| crystal | space group | case | method | remark | result |
|---|---|---|---|---|---|
| 4H-SiC | P63mc | vanadium (V, which isn't a vacancy) on Si's site next to a vacancy of Si, 4H polytype, charge -1, spin 1, on the hexagonal site of Si and the quasi-cubic site of Si, about Cs symmetry, nucleus: V with 4 C at 1.77 to 2.01 Å, part of the defect, 3.1 Å from the atom with the most spin | HSE06 | - | net unpaired spin inside the atomic Voronoi polyhedron -0.115 electrons; PAW-sphere s spin population of the atom -0.001 electrons; N$_{d}$↑ − N$_{d}$↓ in the atom's PAW sphere -0.115 electrons |
| monoclinic HfO$_{2}$ | - | nearest-neighbor In$_{Hf}$–N$_{O}$ pair, charge +1, spin 1/2, on the O site with 3 Hf at a mean 2.08 Å, about C1 symmetry, nucleus: Hf with 7 O at 2.05 to 2.27 Å, 3.08 Å from the atom with the most spin | PBEsol on HSE06 geometries | - | net unpaired spin inside the atomic Voronoi polyhedron 0.007 electrons |
| HfO$_{4}$Zr | No. 7 | nearest-neighbor La$_{Zr}$–La$_{Zr}$ pair, polar orthorhombic phase, Hf and Zr in alternate (001) planes, charge -1, spin 1/2, about C1 symmetry, nucleus: Hf with 7 O at 2.00 to 2.36 Å, 2.08 Å from the atom with the most spin | DD-PBE0 on HSE06 geometries | this charge is never the stable one | net unpaired spin inside the atomic Voronoi polyhedron -0.011 electrons |
| hexagonal La$_{2}$O$_{3}$ | - | nearest-neighbor Hf$_{La}$–v$_{La}$ pair, charge -3, spin 1/2, about C1 symmetry, nucleus: Hf with 5 O at 1.99 to 2.13 Å, part of the defect, 4.05 Å from the atom with the most spin | HSE06 | not fully relaxed; probably depends on the cell's size | net unpaired spin inside the atomic Voronoi polyhedron 0.011 electrons; PAW-sphere s spin population of the atom 0.001 electrons; N$_{d}$↑ − N$_{d}$↓ in the atom's PAW sphere 0.009 electrons |
| monoclinic O$_{2}$Zr | - | nearest-neighbor Al$_{Zr}$–v$_{O}$ pair, charge 0, spin 1/2, on the O site with 3 Zr at a mean 2.09 Å, about C1 symmetry, nucleus: Zr with 6 O at 2.04 to 2.26 Å, with the most spin | HSE06 | - | net unpaired spin inside the atomic Voronoi polyhedron 0.353 electrons; PAW-sphere s spin population of the atom 0.034 electrons; local p-channel spin population (PAW-sphere projection) 0.007 electrons; N$_{d}$↑ − N$_{d}$↓ in the atom's PAW sphere 0.149 electrons; f component of the site's PAW-sphere spin magnetisation 0.001 electrons |
| AlN | - | nearest-neighbor B$_{Al}$–S$_{N}$ pair, charge 0, spin 1/2, about Cs symmetry, nucleus: Al with 4 N at 1.87 to 1.93 Å, 3.09 Å from the atom with the most spin, mean of 2 alike | r²SCAN on HSE06 geometries | this charge is never the stable one | net unpaired spin inside the atomic Voronoi polyhedron 0.014 electrons |
| zinc-blende GaAs | F-43m | S on As's site next to a vacancy of Ga, charge 0, spin 1, about Cs symmetry, nucleus: Ga with 4 As at 2.46 to 2.48 Å, 4.5 Å from the atom with the most spin, mean of 2 alike | PBEsol on HSE06 geometries | the ground state is unsure | net unpaired spin inside the atomic Voronoi polyhedron 0.028 electrons |
| diamond cubic Si | Fd-3m | C on Si's site next to Te on Si's site, charge +1, spin 1/2, about C3v symmetry, nucleus: Si with 4 Si at 2.35 to 2.36 Å, 3.35 Å from the atom with the most spin, mean of 3 alike | PBEsol on HSE06 geometries | sensitive to the k-mesh | net unpaired spin inside the atomic Voronoi polyhedron 0.025 electrons |